DFT results

Within DFT-HSE06, nickel on the aluminum site (next to 9 Al and 3 Mo) in rhombohedral MoAl5 (R-3c, No. 167) (1 in 40) (remark: doubtful) is found to have an energy of substitution of -0.52 eV.
Within DFT-r2SCAN, phosphorus on the sulfur site (site 1 of 3) in a sheet of ZrSnTeS3 (1 in 18) is found to have an energy of substitution of 2.11 eV.
Zinc on the iron site in tetragonal CaFeNiSi2 (I-4m2, No. 119) (1 in 5) was studied in DFT-HSE06, where its energy of substitution equals -0.33 eV.
Carbon on the sulfur site (2-fold site) in orthorhombic Sb2S3 (1 in 24) was studied in DFT-HSE06 (remark: doubtful: it includes the strain energy of another functional's geometry), where its energy of substitution equals 5.22 eV.
Indium on the nickel site in monoclinic NiWO4 (P2/c, No. 13) (1 in 4) was studied in DFT-PBEsol (remark: not the ground state), where its energy of substitution equals -1.41 eV.
Nitrogen on the carbon site (next to 6 Zr) in trigonal HfZr3Al2C2 (P3m1, No. 156) (1 in 8) was studied in DFT-r2SCAN, where its energy of substitution equals -1.96 eV.
Ba substituting for La in CaLa2CoBi (P2/m) (1 in 12) was studied in vdW-DF-C09 (remark: doubtful: it includes the strain energy of another functional's geometry), where its energy of substitution equals 0.49 eV.
Arsenic on the antimony site (site 1 of 2) in triclinic In6AlP5Sb2 (P1, No. 1) (1 in 4) was studied in r²SCAN+D3(BJ) (remark: doubtful: it includes the strain energy of another functional's geometry), where its energy of substitution equals -0.53 eV.